DFT results

PET-OMat-S (machine-learned potential) gives a two-dimensional structure of ordered InSe<sub>0.5</sub>S<sub>0.5</sub> (space group R3m) (1 ML) (remark: doubtful: it includes the strain energy of another functional's geometry) a formation energy of -0.52 eV/atom.

DFT-PBE predicts that NbSiC<sub>2</sub> (space group R3m) (remark: doubtful: it includes the strain energy of another functional's geometry) has a formation energy of 0.09 eV/atom.

DFT-PBE gives Nb<sub>2</sub>Ti<sub>4</sub>C<sub>3</sub>N<sub>3</sub> (space group Pm) a formation energy of -1.10 eV/atom.

MS2 gives BaSrZr2O6 (space group Fm-3m) (remark: doubtful: it includes the strain energy of another functional's geometry) a formation energy of -3.37 eV/atom.

DFT-PBEsol gives Ir<sub>5</sub>NiPd<sub>2</sub>Si<sub>8</sub> (space group Cm) a formation energy of -0.73 eV/atom.

AM05 predicts that GeSi<sub>2</sub>N<sub>4</sub> (space group Cc) (remark: doubtful: it includes the strain energy of another functional's geometry) has a formation energy of -0.71 eV/atom.

DFT-PBE predicts that In3Ga2As4Sb (space group Imm2) has a formation energy of -0.24 eV/atom.

r²SCAN+rVV10 gives PbSnO2 (space group I-4m2) a formation energy of -1.37 eV/atom.

DFT-r2SCAN gives Sn<sub>2</sub>Nb (space group Fddd) (remark: doubtful: it includes the strain energy of another functional's geometry) a formation energy of -0.11 eV/atom.

r²SCAN+D3(BJ) predicts that alpha-anhydrous cadmium sulfate (space group Pmn2<sub>1</sub>) has a formation energy of -1.58 eV/atom. Experimentally, it has a formation enthalpy of -926.17 kJ/mol (298 K).

PET-OMat-S (machine-learned potential) gives HfTiS2Se2 (space group P2/m) (remark: doubtful: it includes the strain energy of another functional's geometry) a formation energy of -1.32 eV/atom.

DFT-PBEsol predicts that ScIn3O6 (space group R32) has a formation energy of -2.14 eV/atom.